Simulation summary

According to r²SCAN, VFeGe in Ima2 has a number of electrons in occupied 4p states per Ge atom of 3.2 and an E_F-referenced center of mass of the occupied Ge 4p partial DOS of -4.08 eV.